First-principles data

According to r2SCAN meta-GGA, a (331) slab of PdAuAl2 in Fm-3m, #225 has a surface energy σ of 1.0 J/m2. At the r2SCAN meta-GGA level, a (210) slab of LiBaO in P4/nmm, #129 shows a surface energy σ of 0.5 J/m2. At the r2SCAN meta-GGA level, a (011) slab of Sr3CaY2MgSn5O18 in P21/m, #11 shows a surface energy σ of 1.0 J/m2. At the r2SCAN meta-GGA level, a (10-11) slab of Be10O7N2 in R3m, #160 shows a surface energy σ of 1.5 J/m2. According to DFT (PBEsol), a (11-20) slab of Hf2IrAl3 in P63/mmc, #194 has a surface energy σ of 2.0 J/m2. According to r2SCAN meta-GGA, the (211) surface of V3W in Pm-3n has a surface energy σ of 2.9 J/m2. At the r2SCAN+D4 level, the (201) surface of (BF3)(SOClF)(CF4)2 in P1 shows a surface energy σ of 0.1 J/m2. According to r2SCAN+rVV10, the (10-13) surface of Sb2B3N3 in P321 has a surface energy σ of 1.2 J/m2. According to r2SCAN meta-GGA, a (10-2) slab of Cs2RbAg in P21/m, #11 (remark: perhaps lowered by a distortion) has a surface energy σ of 0.1 J/m2. At the r2SCAN+rVV10 level, a (100) slab of lead diselenide in Pa-3, #205 shows a surface energy σ of 0.3 J/m2. According to r2SCAN+rVV10, a (01-11) slab of Au2Sn in P-3m1, #164 has a surface energy σ of 0.6 J/m2. According to r2SCAN meta-GGA, a (01-11) slab of actinium oxide in P-3m1, #164 has a surface energy σ of 0.7 J/m2. At the r2SCAN meta-GGA level, a (0001) slab of Gd2Fe3Ni7 in R3m, #160 shows a surface energy σ of 1.7 J/m2. According to r2SCAN+rVV10, a (211) slab of Al2BiSb in I-42d, #122 has a surface energy σ of 0.7 J/m2. According to r2SCAN+rVV10, a (0001) slab of Ba6CoSc2Ta3O18 in P-3m1, #164 (no spin) (remark: may be polar) has a surface energy σ of 2.3 J/m2. At the r2SCAN meta-GGA level, a (111) slab of Y6Al2N in Fm-3m, #225 shows a surface energy σ of 1.1 J/m2. According to r2SCAN meta-GGA, a (051) slab of Mo2Ir3B5 in Imm2, #44 has a surface energy σ of 3.0 J/m2. According to r2SCAN meta-GGA, a (011) slab of columbite magnesium niobate (remark: perhaps lowered by a distortion) has a surface energy σ of 1.1 J/m2. According to r2SCAN+rVV10, a (10-1) slab of LiBi3S5 in C2/m, #12 (remark: may be polar) has a surface energy σ of 0.5 J/m2. At the r2SCAN meta-GGA level, the (012) surface of GaSI7 in Pc shows a surface energy σ of 0.1 J/m2. At the r2SCAN+rVV10 level, a (111) slab of BaSn3S4 in Pm, #6 shows a surface energy σ of 0.5 J/m2. According to r2SCAN+D4, a (0001) slab of Bi2GeSe4 in R-3m, #166 has a surface energy σ of 0.1 J/m2. According to r2SCAN meta-GGA, the (10-11) surface of K3Ta3O6(BO3)2 in P-62m has a surface energy σ of 1.2 J/m2. According to r2SCAN meta-GGA, the (0001) surface of Sr8LaHf3V6O27 in P-31m has a surface energy σ of 1.8 J/m2.